First-principles data

[r2SCAN+rVV10 shifted to the HSE06 gap] C14H15N5O4 (P-1): n (λ = 589 nm, E at 36° to a) = 1.65, refractive index at 589 nm nearly normal to the ac plane = 1.82, n(589 nm) at 38° from c = 2.30
[r2SCAN+rVV10] C9H6O (P212121): elastic stiffness constant C44 = 4.2 GPa, elastic stiffness constant C55 = 2.4 GPa, elastic stiffness constant C66 = 1.6 GPa
[DFT (r2SCAN)] NbRh6Ga5 (Immm): mean Bader atomic volume of niobium = 12.1 Å3, mean Bader atomic volume of rhodium = 16.5 Å3, mean Bader atomic volume of gallium = 11.3 Å3
[DFT (r2SCAN)] LaPtAs (P63/mmc): mean Bader atomic volume of lanthanum = 20.9 Å3, mean Bader atomic volume of platinum = 24.7 Å3, mean Bader atomic volume of arsenic = 22.1 Å3
[DFT (r2SCAN)] Y5In2Ge2 (Cmce): ⟨q_Bader⟩(Y) = 1.54 e, ⟨q_Bader⟩(In) = -1.75 e, ⟨q_Bader⟩(Ge) = -2.10 e
[r2SCAN+rVV10] CsYbGeTe3 (Cmcm): mean energy of the filled germanium 4s states measured from the Fermi level = -8.29 eV, per-atom electron population of the occupied Ge(4p) states = 2.3, per-atom electron population of the occupied Te(5s) states = 1.7, mean energy of the filled tellurium 5s states measured from the Fermi level = -11.33 eV, per-atom electron population of the occupied Te(5p) states = 4.5, mean energy of the filled tellurium 5p states measured from the Fermi level = -2.75 eV
[DFT (r2SCAN)] Zr3AuC (Cmcm): interband contribution to ε_2 at 3 eV = 9.8, interband contribution to ε_2 at 5 eV = 8.5
[DFT (r2SCAN)] LiPa9O20 (P-1): zz component of the Li electric-field-gradient tensor in its principal axis system = 0.02 ×10²¹ V/m²